DFT results

[ωB97M-V/C-PCM//B3LYP-D4] aqueous-phase reaction between Si(NH2)3(NHSiH3) and H2SO4 giving Si(NH2)3(OS(O)2(OH)) and SiH3(NH2), 1 molar in pure water, molecules treated as undissociated, explicit solvent omitted (remark: checked against only a few measurements): Gibbs energy of reaction at 25 °C = -108.8 kJ/mol
[ωB97M-V/C-PCM//B3LYP-D4] the aqueous reaction CH3C(O)OOH + SiH(OH)(SiH3)2 → CH3COOH + Si(OH)2(SiH3)2, undissociated molecules at 1 mol/L in pure water, no explicit solvent (remark: checked against only a few measurements): Gibbs energy of reaction at 25 °C = -430.1 kJ/mol
[DLPNO-CCSD(T)/CBS//B3LYP-D4 plus ωB97M-V/SMD solvation] reaction HF + SiF3(OGe(OH)3) → SiF4 + Ge(OH)4 in aqueous solution, 1 molar in pure water, molecules treated as undissociated, explicit solvent omitted (remark: checked against only a few measurements; the continuum hydrates HF too weakly): Gibbs energy of reaction at 25 °C = -18.0 kJ/mol
[PBE0-D3(BJ)/SMD//B3LYP-D4] Si(NH2)(NHSiH3)3 + H2O → NH3 + Si(OH)(NHSiH3)3 (in water), 1 molar in pure water, molecules treated as undissociated, explicit solvent omitted (remark: checked against only a few measurements): Gibbs energy of reaction at 25 °C = -47.7 kJ/mol
[PBE0-D3(BJ)/SMD//B3LYP-D4] HF + SiH(GeH3)(SiH3)2 → SiHF(SiH3)2 + GeH4 (in water), 1 molar in pure water, molecules treated as undissociated, explicit solvent omitted (remark: checked against only a few measurements; the continuum hydrates HF too weakly): Gibbs energy of reaction at 25 °C = -57.9 kJ/mol
[PBE0-D3(BJ)/SMD//B3LYP-D4] HF + GeH2(OH)(GeH3) → GeH4 + GeH2F(OH) (in water), 1 molar in pure water, molecules treated as undissociated, explicit solvent omitted (remark: checked against only a few measurements; the continuum hydrates HF too weakly): Gibbs energy of reaction at 25 °C = -36.7 kJ/mol
[ωB97M-V/SMD//B3LYP-D4] HF + SiH3(NHSiH3) → SiH3F + SiH3(NH2) (in water), 1 molar in pure water, molecules treated as undissociated, explicit solvent omitted (remark: checked against only a few measurements; the continuum hydrates HF too weakly): Gibbs energy of reaction at 25 °C = -62.2 kJ/mol, electronic energy of reaction = -60.4 kJ/mol
[PBE0-D3(BJ)/SMD//B3LYP-D4] NH3 + Si2H6 → SiH3(NH2) + SiH4 (in water), 1 molar in pure water, molecules treated as undissociated, explicit solvent omitted (remark: checked against only a few measurements): Gibbs energy of reaction at 25 °C = -25.7 kJ/mol
[ωB97M-V/C-PCM//B3LYP-D4] aqueous-phase reaction between Si(OH)2(NH2)(NHSiH3) and H3PO4 giving Si(OH)2(NH2)(OP(O)(OH)2) and SiH3(NH2), 1 molar in pure water, molecules treated as undissociated, explicit solvent omitted (remark: checked against only a few measurements): Gibbs energy of reaction at 25 °C = -39.1 kJ/mol
[DLPNO-CCSD(T)/CBS//B3LYP-D4 plus ωB97M-V/SMD solvation] H2O2 + GeH2(SiH3)2 → GeH2(OOH)(SiH3) + SiH4 (in water), 1 molar in pure water, molecules treated as undissociated, explicit solvent omitted (remark: checked against only a few measurements): Gibbs energy of reaction at 25 °C = 7.7 kJ/mol
[DLPNO-CCSD(T)/CBS//B3LYP-D4 plus ωB97M-V/SMD solvation] Sn(OH)2(CH3)(OSn(OH)2(CH3)) → Sn(OH)2(CH3)(OC(O)(CH3)) step in water (CH3COOH consumed, Sn(OH)3(CH3) produced), 1 molar in pure water, molecules treated as undissociated, explicit solvent omitted (remark: checked against only a few measurements): Gibbs energy of reaction at 25 °C = -10.4 kJ/mol
[r2SCAN-D4/SMD//B3LYP-D4] NH3 + SiF(OH)2(OSiH3) → SiF(OH)2(NH2) + SiH3(OH) (in water), 1 molar in pure water, molecules treated as undissociated, explicit solvent omitted (remark: checked against only a few measurements): Gibbs energy of reaction at 25 °C = 46.0 kJ/mol